crystal & space group & method & atomic volume [Å3/atom] \\
\hline
tetragonal intermetallic Pt8CuAg & P4/m, #83 & DFT (PBEsol) & 14.8 \\